Computed values

AM05 run on MgAg2SnS4 (space group No. 23) finished: theoretical E_gap = 0.72 eV
HSE06 run on anatase titanium dioxide, +3.38% shear strain between [001] and [100] finished: theoretical E_gap = 3.70 eV; vs experiment: unstrained TiO2 (anatase, I41/amd): band gap = 3.2 eV (bulk)
HSE06 run on AlBi2Se4 (space group No. 166) finished: theoretical E_gap = 0.00 eV
GLLB-SC run on Mg3HgZn4Se8 (space group No. 156) finished: theoretical E_gap = 1.40 eV
AM05 run on A15 Cr3Ir, +3% biaxial strain in the (001) plane finished: theoretical E_gap = 0.00 eV; vs experiment: unstrained Cr3Ir (Pm-3n): band gap = 0 eV (a metal, no gap)
r2SCAN-L run on Sc3FeIn (space group No. 221) finished: theoretical E_gap = 0.00 eV
r2SCAN0 run on Y2VAsO8 (space group No. 82) finished: theoretical E_gap = 5.67 eV
PBEsol+DMFT run on Sn2CrTe2F2 (space group No. 115), +1.5% biaxial strain in the (001) plane (remark: not the ground state) finished: theoretical E_gap = 0.00 eV
r2SCAN run on Y4Ga3Sn (space group No. 25) finished: theoretical E_gap = 0.00 eV
HSE06 run on V2In (space group No. 63) finished: theoretical E_gap = 0.00 eV
HSEsol run on ZrTa3Si3Ge (space group Pm) finished: theoretical E_gap = 0.00 eV
LDA run on Au6In5Bi (space group No. 155), +4.5% uniaxial strain along [1-100], other dimensions held finished: theoretical E_gap = 0.00 eV